| crystal | space group | system | functional | remark | result |
|---|---|---|---|---|---|
| wurtzite AlN | - | yttrium-on-aluminum substitution adjacent to a zirconium-on-aluminum substitution, charge -1, spin 1, about Cs symmetry, nucleus: N with 2 Al at 1.80 Å, 1 Zr at 2.10 Å and 1 Y at 2.25 Å, 2.1 Å from the atom with the most spin | DD-PBE0 on HSE06 geometries | sensitive to the k-mesh | ¹⁴N Fermi contact hyperfine constant -1.95 MHz; ¹⁴N dipolar HFCC A$_{dip}$ (A∥ = A$_{iso}$ + 2A_dip) -0.72 MHz; ¹⁴N nuclear quadrupole coupling constant 0.73 MHz; site spin magnetisation (Voronoi-cell integration) 0.094 electrons |
| BN | F-43m | C on N's site next to O on N's site, charge +1, spin 1/2, about C1 symmetry, nucleus: N with 4 B at 1.56 to 1.59 Å, 2.5 Å from the atom with the most spin | PBEsol on HSE06 geometries | - | ¹⁴N Fermi contact hyperfine constant 4.67 MHz; ¹⁴N dipolar HFCC A$_{dip}$ (A∥ = A$_{iso}$ + 2A_dip) 3.48 MHz; ¹⁴N nuclear quadrupole coupling constant 0.36 MHz; site spin magnetisation (Voronoi-cell integration) 0.056 electrons |
| wurtzite GaN | - | beryllium-on-gallium substitution adjacent to a phosphorus-on-nitrogen substitution, charge 0, spin 1/2, about Cs symmetry, nucleus: N with 1 Be at 1.74 Å and 3 Ga at 1.94 to 1.97 Å, 3.02 Å from the atom with the most spin | DD-PBE0 on HSE06 geometries | - | ¹⁴N Fermi contact hyperfine constant 9.04 MHz; ¹⁴N dipolar HFCC A$_{dip}$ (A∥ = A$_{iso}$ + 2A_dip) 3.97 MHz; site spin magnetisation (Voronoi-cell integration) 0.075 electrons |